When P on Te's site in Mg3CdTe4 in P-43m (an ordered alloy) is calculated with r2SCAN+rVV10 with HSE06 band edges (remark: this method missed its lab check), the highest stable charge state is 1 e and the lower end of the stable charge-state range is -1 e.
When Li_i in MgZn7Se8 in F-43m (an ordered alloy) is calculated with r2SCAN with HSE06 band edges (remark: a lower state may be missing), the highest stable charge state is 1 e and the lower end of the stable charge-state range is 0.00 e.
We ran DD-RSH-CAM on Au on Mg's site in MgZn3Se4 in P-43m (an ordered alloy) (remark: this method missed its lab check) and found that its highest stable charge state is 1 e and its lower end of the stable charge-state range is -1 e.
When Au_Pb in rock-salt PbSe in Fm-3m is calculated with DD-RSH-CAM (remark: this method missed its lab check), the highest stable charge state is 0.00 e and the lower end of the stable charge-state range is -1 e.